Computed values

GGA-PBEsol run on L10 NiCo(110) surface in P4/mmm, 8.6 Å thick film (remark: doubtful) finished: degree of spin polarisation around EF = -74.20 %
r²SCAN run on Mo2WO9 in Cmmm (remark: doubtful: the gap is so narrow that the bands may be inverted) finished: average electron effective mass = 0.23 m0
PBE+D3(BJ) run on BiSbSTe₂ in R3m, two-dimensional crystal, 3-layer slab finished: cleavage energy = 0.57 J/m²
GGA-PBE run on HfTiGe2Si2 in C2, (100) surface, 6.5 Å film finished: work function Φ = 4.12 eV